DFT results

Within harmonic transition-state theory on optB88-vdW//rev-vdW-DF2, the reaction cyclo[CH2CH2CH2CH2CH2CH2CHCH]* → cyclo[CH2CH2CH2CHCH2CH2CHCH]* + H* on Al-terminated θ-CuAl2(001) (remark: the same calculation in rev-vdW-DF2 missed its lab check on barriers) is found to have a log10 of the forward rate constant in s⁻¹ (200 °C) of -6.7, a log10 of the forward rate constant in s⁻¹ (300 °C) of -3.4, a log10 of the forward rate constant in s⁻¹ (400 °C) of -1.0, a log10 of the backward rate constant in s⁻¹ (300 °C, per site at unit coverages) of -0.3 and a log10 of the reaction probability per collision from the gas (300 °C) of -10.4.